Simulation summary

Within LAK on r2SCAN geometries, a Zn atom (bonded to 4 O; 3.53 Å from the defect) (the higher in coupling of 2 such) at an O vacancy holding one H (charge -1; as H on metal; the missing O was bonded to 2 Ga and 1 Zn; nearest metals Ga at 1.7 Å, Ga at 2.0 Å, Zn at 2.2 Å, Ga at 3.6 Å and Ga at 3.6 Å) in amorphous gallium-zinc oxide (1:1 Ga:Zn) (remark: such values missed their lab check; a learned potential made the glass; metals trap two of the electrons; the sign means little, as η is near 1) is found to have a ⁶⁷Zn quadrupole coupling constant (C_Q) of 17.9 MHz.
Within LAK on r2SCAN geometries, a Zn atom (bonded to 4 O; 3.81 Å from the defect) (the higher in coupling of 2 such) at an O vacancy (charge 0; the missing O was bonded to 2 Ga and 1 Zn; nearest metals Ga at 1.5 Å, Ga at 1.6 Å, Zn at 1.9 Å, Ga at 3.5 Å and Zn at 3.5 Å) in In-Ga-Zn oxide (amorphous, 1:3:2 metal atomic ratio) (remark: such values missed their lab check; a learned potential made the glass) is found to have a ⁶⁷Zn quadrupole coupling constant (C_Q) of 22.6 MHz.
Within LAK on r2SCAN geometries, a Zn atom (bonded to 4 O at 1.91 to 2.02 Å) (the 2nd highest in coupling of 3 such) in In-Ga-Zn oxide (amorphous, 2:1:2 metal atomic ratio) (defect-free, quenched sample 6) (remark: such values missed their lab check; a learned potential made the glass) is found to have a ⁶⁷Zn quadrupole coupling constant (C_Q) of 15.8 MHz.
Within r²SCAN, a Zn atom (neighbours O at 1.98, 2.00, 2.08 and 2.14 Å; H at 1.87 Å; nearest metal In at 2.92 Å; 1.86 Å from the defect) at interstitial H (charge -1; as H on metal; nearest metals Zn at 1.9 Å, In at 1.9 Å, Zn at 2.1 Å, Zn at 2.2 Å and In at 3.4 Å) in amorphous In-Ga-Zn oxide (In:Ga:Zn = 2:1:3) (remark: such values missed their lab check; a learned potential made the glass; usually not the lowest form at this charge; includes a lasting rearrangement of the glass) is found to have a ⁶⁷Zn quadrupole coupling constant (C_Q) of -15.6 MHz and an asymmetry ηQ of the quadrupole coupling tensor of 0.55.
A Zn atom (bonded to 4 O; 3.33 Å from the defect) at an O vacancy with one H 3.9 Å away (charge -1; as H on metal; the missing O was bonded to 1 Ga and 3 Zn; the metals nearest to the vacant site are Zn at 1.5 Å, Zn at 1.6 Å, Zn at 1.8 Å, Zn at 2.0 Å and Zn at 3.3 Å) in amorphous gallium-zinc oxide (1:2 Ga:Zn) was studied in HSE06 on r2SCAN geometries (remark: such values missed their lab check; a learned potential made the glass; metals trap two of the electrons, and in HSE06 such forms are almost never as stable as charge +1), where its ⁶⁷Zn quadrupole coupling constant (C_Q) equals 12.4 MHz.
Within HSE06 on r2SCAN geometries, a Zn atom (bonded to 4 O; 3.78 Å from the defect) at an O vacancy with one H 3.4 Å away (charge -1; as H on metal; the missing O was bonded to 4 Zn; the metals nearest to the vacant site are In at 1.8 Å, Zn at 1.9 Å, Zn at 1.9 Å, Zn at 2.7 Å and Zn at 3.1 Å) in amorphous In-Zn oxide (In:Zn = 1:3) (remark: such values missed their lab check; a learned potential made the glass; it may ionize in a larger cell; metals trap two of the electrons, and in HSE06 such forms are almost never as stable as charge +1; the sign means little, as η is near 1) is found to have a ⁶⁷Zn quadrupole coupling constant (C_Q) of 12.8 MHz.
Within LAK on r2SCAN geometries, a Zn atom (bonded to 4 O; 2.72 Å from the defect) at an O vacancy holding two H (charge 0; as two H on metals; the missing O was bonded to 2 In and 2 Zn; nearest metals Zn at 1.9 Å, In at 2.2 Å, In at 2.5 Å, Zn at 2.7 Å and Zn at 3.6 Å) in amorphous indium-zinc oxide (1:5 In:Zn) (remark: such values missed their lab check; a learned potential made the glass) is found to have a ⁶⁷Zn quadrupole coupling constant (C_Q) of -20.0 MHz.
A Zn atom (bonded to 4 O; 3.03 Å from the defect) at an O vacancy (charge +2; the missing O was bonded to 4 Zn; nearest metals Zn at 2.5 Å, Zn at 2.6 Å, Zn at 2.6 Å, Zn at 2.9 Å and Zn at 3.0 Å) in In-Ga-Zn oxide (amorphous, 5:1:6 metal atomic ratio) was studied in LAK on r2SCAN geometries (remark: such values missed their lab check; a learned potential made the glass), where its ⁶⁷Zn quadrupole coupling constant (C_Q) equals 31.4 MHz.